DFT results

DFT-r2SCAN run on La2VNiO6 (R-3) (remark: not the ground state) finished: largest spin moment on one atom = 1.620 μB
DFT-PBEsol run on CoMn2TiO6 (R3) finished: volume = 10 Å³ per atom
GAM run on Ga2BN3 (Imm2), at 7.5 GPa finished: volume = 9 Å³ per atom
DFT (LDA) run on NaAuTe (P6_3/mmc) finished: elastic constant C44 = 9.05 GPa, Poisson's ratio (Hill average) = 0.339, longitudinal speed of sound in a polycrystal = 2.857 km/s, transverse speed of sound in a polycrystal = 1.409 km/s, elastic Debye temperature = 162.4 K